Computed values

reactant complex of the gas-phase ligand exchange Rh(Me-amd)(CO)2 + Zn(C2H5)2 → Rh(C2H5)(CO)2 + Zn(Me-amd)(C2H5), singlet; Me-amd: N,N'-dimethylacetamidinate
functional: ωB97X-D3(BJ)
interatomic distance R(Rh-N) for the bond cleaved during the reaction: 2.06 Å
Rh-N Mayer bond order (bond broken by the reaction): 0.77
interatomic distance R(Zn-C) for the bond cleaved during the reaction: 1.99 Å
Zn-C Mayer bond order (bond broken by the reaction): 0.97
separation of the rhodium and carbon atoms between which the reaction forms a bond: 3.77 Å
Mayer bond index of the Rh-C bond that the reaction creates: 0.00

transition state of the gas-phase protolysis Rh(Me-amd)(CO)2 + N2H4 → Rh(NH2NH)(CO)2 + HMe-amd, singlet path; HMe-amd: N,N'-dimethylacetamidine, Me-amd: N,N'-dimethylacetamidinate
functional: ωB97X-D3(BJ)
r_Rh–N (breaking bond): 2.11 Å
Rh-N Mayer bond order (breaking bond): 0.37
r_H–N (breaking bond): 1.30 Å
H-N Mayer bond order (breaking bond): 0.56
distance between the Rh and N atoms of the bond being made: 2.07 Å
Mayer bond index for the forming Rh-N bond: 0.57